Crystal  Case  Theory  Remark  Result
asymmetric 21.8° grain boundary (1 -5 3)/(1 -17 5) (Σ21) in fcc Rh  -  r²SCAN + Landauer transport  this method missed its lab check  RA product 0.338 fΩ m²; average probability that an electron coming from the (1 -5 3) grain is reflected 44.0 %; average probability that an electron coming from the (1 -17 5) grain is reflected 44.6 %; Landauer conductance divided by cross-sectional area 1.310 ×10¹⁵ S/m²
hcp Ru(0001) / D022 Al3Hf(112) junction  stacking from bottom to top, 14:3 coincidence cell, strain ≤ 2.9%, close-packed rows rotated by 25° from one crystal to the next  LAK + Landauer transport  the same calculation in r2SCAN missed its lab check on sharp joins of pure metals; an idealized interface  RA product 2.36 fΩ m²; average reflection probability R for electrons incident from the lower Ru side 84.1 %; averaged electron reflection probability from the overlying Al3Hf side 43.1 %; Landauer conductance divided by cross-sectional area 0.2693 ×10¹⁵ S/m²
the bcc Mo(110) / bcc W(110) junction  listed from the bottom up, strained by up to 0.3%, each crystal's close-packed rows turned from the last one's by 32°  PBEsol + Landauer transport  the same calculation in r2SCAN missed its lab check; an idealized interface  RA product 1.32 fΩ m²; average reflection probability R for electrons incident from the lower Mo side 63.6 %; mean reflection coefficient for electrons arriving from the top W layer 51.0 %; Landauer conductance divided by cross-sectional area 0.4350 ×10¹⁵ S/m²
(334)[1-10] symmetric tilt grain boundary in C11b MoSi2  -  r²SCAN + Landauer transport  this method missed its lab check on pure metals' clean boundaries; sensitive to the cell, as the crystal has few channels; may not be converged  RA product 18.4 fΩ m²; mean electron reflection probability 69.7 %; Landauer conductance divided by cross-sectional area 0.03793 ×10¹⁵ S/m²
(11-20) twin boundary in WC-type WC  -  r²SCAN + Landauer transport  this method missed its lab check on pure metals' clean boundaries  RA product 12.9 fΩ m²; mean electron reflection probability 77.7 %; Landauer conductance divided by cross-sectional area 0.06015 ×10¹⁵ S/m²
the Σ29 (730)[001] symmetric tilt grain boundary in bcc Ta  -  PBEsol + Landauer transport  the same calculation in r2SCAN missed its lab check  RA product 0.732 fΩ m²; mean electron reflection probability 56.9 %; Landauer conductance divided by cross-sectional area 0.7769 ×10¹⁵ S/m²
Σ31 (651)[-111] symmetric tilt grain boundary in bcc W  -  PBEsol + SOC + Landauer transport  the same calculation in r2SCAN missed its lab check  RA product 1.17 fΩ m²; mean electron reflection probability 47.1 %; Landauer conductance divided by cross-sectional area 0.4033 ×10¹⁵ S/m²
fcc Ir Σ3 [1-10] ATGB with (77-5)/(-1 -1 11) planes  -  LAK + Landauer transport  the same calculation in r2SCAN missed its lab check  RA product 0.505 fΩ m²; average probability that an electron coming from the (77-5) grain is reflected 47.9 %; average probability that an electron coming from the (-1 -1 11) grain is reflected 50.8 %; Landauer conductance divided by cross-sectional area 0.9782 ×10¹⁵ S/m²
fcc iridium(111) electrodes sandwiching roughly 20 Å of melt-quenched TaN  lowest-energy sample out of 3 small ones, listed bottom-up, close-packed directions aligned, the two leads aligned  r²SCAN + Landauer transport  this method missed its lab check on sharp joins of pure metals; a learned potential made the glass  RA product 9.18 fΩ m²; mean electron reflection probability 94.6 %; Landauer conductance divided by cross-sectional area 0.1031 ×10¹⁵ S/m²
junction formed by CsCl-type NiAl(110) on bcc Mo(110)  stacking from bottom to top, 15:9 coincidence cell, strain ≤ 1.3%, close-packed rows rotated by 23° from one crystal to the next  r²SCAN + Landauer transport  this method missed its lab check on sharp joins of pure metals; an idealized interface  RA product 1.36 fΩ m²; average reflection probability R for electrons incident from the lower Mo side 62.2 %; averaged electron reflection probability from the overlying NiAl side 57.0 %; Landauer conductance divided by cross-sectional area 0.4385 ×10¹⁵ S/m²
the Σ35 (513)[11-2] symmetric tilt grain boundary in fluorite CoSi2  -  r²SCAN + Landauer transport  this method missed its lab check on pure metals' clean boundaries  RA product 2.90 fΩ m²; mean electron reflection probability 70.0 %; Landauer conductance divided by cross-sectional area 0.2411 ×10¹⁵ S/m²
(-4 -3 5)/(-1 0 1) asymmetric boundary (misorientation angle 37°) in CuAl2 (θ)  -  PBEsol + Landauer transport  the same calculation in r2SCAN missed its lab check on pure metals' clean boundaries; a lower structure may exist; a form of nearly equal energy has another resistance  RA product 0.590 fΩ m²; mean electron reflection probability 37.4 %; Landauer conductance divided by cross-sectional area 0.6328 ×10¹⁵ S/m²